Simulation summary

- Sr2AlSbTe5 in Cmc2_1: r2SCAN+rVV10 mean phonon frequency (Sr) 93 cm-1, mean phonon frequency (Al) 272 cm-1, mean phonon frequency (Sb) 98 cm-1, mean phonon frequency (Te) 92 cm-1
- Zn2ScSbO6 in R3: r2SCAN meta-GGA spontaneous polarisation 51.8 μC/cm², switching barrier upper bound 13.3 meV/atom, polar well depth upper bound 13.3 meV/atom, ideal switching field upper bound 5.8 MV/cm, non-polar reference's energy above the crystal 13.3 meV/atom
- InAl3Sb4 in P-43m: r2SCAN and r2SCAN+rVV10 (remark: signs depend on the cell's orientation) electrons' part of the Pockels coefficient (r41) -3.02 pm/V
- Sc2CoAl4Si2 in I4/mmm: r2SCAN meta-GGA electron phonon coupling lambda 0.16, three lowest branches share of lambda 13 %, superconducting temperature 0.00 K, superconducting temperature anisotropic 0.00 K, Sommerfeld coefficient with phonon enhancement 5.5 mJ/(K² mol of formula units), states of both spins at Fermi level 0.22 per eV per atom
- potassium tetrafluoroaurate in I4/mcm: r2SCAN meta-GGA strongest infrared line 580 cm-1, strongest infrared line's intensity 323 km/mol, total infrared intensity 812 km/mol, highest polar longitudinal frequency 631 cm-1
- SrCa2WN4 in Pmn2_1: r2SCAN meta-GGA electron Frohlich coupling 1.64, electron polaron binding 98 meV, electron polaron mass 1.1 m_e, mean longitudinal polar phonon 59 meV
- Zn2Ni11O13 in Immm: r2SCAN+U energy above hull 18 meV/atom, density 6.81 g/cm³
- AgCu2PSe4 in I-42m, electron transport: r2SCAN + spin-orbit coupling (remark: The undoped crystal's own electrons and holes change the coefficient by 10 μV/K or more up to 10¹⁹ per cm³ at 900 K, and the second set's often at heavier doping and lower temperature too. Those values hang on the gap, and on giving electrons and holes the same relaxation time. r2SCAN usually makes a gap too narrow. HSE06 gives these bands a gap of 1.22 eV) Seebeck coefficient at 900 K (doping 1e+18 per cm³) -215 μV/K, Seebeck coefficient at 900 K (doping 1e+19 per cm³) -273 μV/K, Seebeck coefficient at 900 K (doping 1e+20 per cm³) -182 μV/K, Seebeck coefficient at 900 K (doping 1e+21 per cm³) -102 μV/K
- SrZnAsF in P4/nmm: r2SCAN meta-GGA rms displacement along one axis at 0 K (Sr) 0.042 Å, rms displacement along one axis at 0 K (Zn) 0.048 Å, rms displacement along one axis at 0 K (As) 0.042 Å, rms displacement along one axis at 0 K (F) 0.062 Å
- Ta2Co in I4/mcm: r2SCAN meta-GGA formation energy -0.18 eV per atom
- Ag3Mg2SbO6 in P3_112: r2SCAN meta-GGA powder d 0.00 pm/V, largest d with pump and harmonic polarised alike 0.01 pm/V, Miller ratio 0.000 pm/V
- MgCd2Se3 in Imm2: r2SCAN+rVV10 and r2SCAN strongest infrared line 280 cm-1, strongest infrared line's intensity 214 km/mol, total infrared intensity 1174 km/mol, highest polar longitudinal frequency 308 cm-1
- TaFeP in Pnma, holes in the valence band: HSE06 + spin-orbit coupling Seebeck coefficient at 300 K (doping 1e+18 per cm³) -4 μV/K, Seebeck coefficient at 300 K (doping 1e+19 per cm³) -4 μV/K, Seebeck coefficient at 300 K (doping 1e+20 per cm³) -4 μV/K, Seebeck coefficient at 300 K (doping 1e+21 per cm³) -5 μV/K
- Sc2CoAl4Ge2 in I4/mmm: r2SCAN meta-GGA highest phonon energy 52 meV
- Tl2B2Se7 in C2/c, temperature: 600 K: r2SCAN+rVV10 median free path (heat carriers) 6.6 nm, median speed (heat carriers) 1.3 km/s, median lifetime (heat carriers) 5.2 ps
- Sc3PtZn2 in P-3m1: PBEsol + spin-orbit coupling resistivity rise at 300 K 0.35 % per K, resistivity at 77 K 11 μΩ cm, resistivity of 8nm wire along best of three axes at 300 K 64 μΩ cm, current weighted mean free path at 300 K 2.8 nm, Drude lifetime at 300 K 6.8 fs, electronic thermal conductivity by Wiedemann Franz at 300 K 13 W/(m K)